Computed values

formula, system, theory, remark, result
pristine ruthenium (0001) substrate, "Ta atom (bonded to 5 F, and to Ru of the surface) of intact adsorbed TaF5, 0.99 nm⁻² coverage", PBEsol ΔSCF on r2SCAN+rVV10 geometries, not checked against measurements; less sure for a transition metal in a compound, "Ta 4f7/2 binding energy shift relative to Ta bonded to 5 F in gas-phase TaF₅, with the work function of the adsorbate-free surface added -4.79 eV"
clean (110) surface of tungsten, "reaction SiH2I2 → SiH2I* + I* at a full inhibitor layer of (dimethylamino)trimethylsilane (bound by SiMe3(NMe2) → SiC5H14N* + ½ H2; 2.0 per nm²), 1.48 nm² periodic slab model", r2SCAN+rVV10, "not checked against measurements; the inhibitors move aside, over an unknown barrier; the top may be a constrained point on the way into the layer", E_TS relative to the separated reactants 0.16 eV
gaseous RuH(PF3)2⁺, cation of: hydridobis(trifluorophosphine)ruthenium, ωB97M-V//ωB97X-D3(BJ), -, ground-state multiplicity 1
H-capped In₀.₅Ga₀.₅P(001)-2×2, "reaction AsH3(g) + H* → AsH2* + H2(g) (exchange with a surface group; the molecule's H atom bonds to the surface group's H atom, and the rest of the molecule stays on the surface) at a surface P atom, 1 H/dimer, cell area 1.28 nm²", transition-state theory on r2SCAN+rVV10, not checked against measurements; one random arrangement of the alloy, log10 of the reaction rate per free site in s⁻¹ from the gas at 1 Torr and 400 °C -5.6; log10 of the reaction rate per free site in s⁻¹ from the gas at 1 Torr and 550 °C -4.1; log10 of the reaction rate per free site in s⁻¹ from the gas at 1 Torr and 700 °C -3.0; log10 k_ads→TS (k in s⁻¹) at 400 °C 1.8; log10 k_ads→TS (k in s⁻¹) at 550 °C 3.6; log10 k_ads→TS (k in s⁻¹) at 700 °C 4.8
dehydrated amorphous SiO₂ surface exposing strained silicon atoms and bearing 1.4 free OH groups per square nanometer, "O atom (bonded to C, and to Si of the surface) of intact adsorbed MeCHO, 0.69 nm⁻² coverage", r2SCAN ΔSCF on r2SCAN+rVV10 geometries, "not checked against measurements; one small patch, and a learned potential made the glass; the surface is metastable, as it has a lower form; at best metastable, as a reacted form is lower", initial-state part of the O 1s shift (relative to O bonded to C in gaseous MeCHO) 3.48 eV
an isolated pair of neutral Na and Nb atoms, "lowest electronic state found, classical scattering by the repulsive part of the potential, by centre-of-mass energy", scalar-relativistic ωB97M-V, not checked against measurements, transport cross-section σ_tr at E = 100 eV 3.44 Å²; transport cross-section σ_tr at E = 300 eV 1.90 Å²; transport cross-section σ_tr at E = 1000 eV 0.949 Å²; transport cross-section σ_tr at E = 3000 eV 0.441 Å²
aqueous cleavage of the Si-O bond of Si(OH)3-OB(OH)3⁻ (a cluster model of borosilicate glass) by acid hydrolysis with H3O⁺, "3 additional explicit water molecules, 1 M etchant, associative mechanism", r2SCAN-D4/SMD//B3LYP-D4, this method missed its lab check, Gibbs free energy barrier at 25 °C (largest rise from the reactants or any preceding minimum) 62.0 kJ/mol; lg(k/s⁻¹) per bond from Eyring theory at 25 °C and c(etchant) = 1 mol/L 1.9
Si(001)-(2×1) with all other surface sites capped by Cl, "reaction H2S(g) → SH* + H* (dissociative adsorption) at the two atoms of one dimer (bare Si and bare Si), 2.36 nm² simulation cell", transition-state theory on r2SCAN+rVV10, this method missed its lab check on barriers, log10 k_ads→TS (k in s⁻¹) at 400 °C 11.5; log10 k_ads→TS (k in s⁻¹) at 600 °C 11.8; log10 k_ads→TS (k in s⁻¹) at 800 °C 12.0; log10 k_ads→TS (k in s⁻¹) at 1000 °C 12.1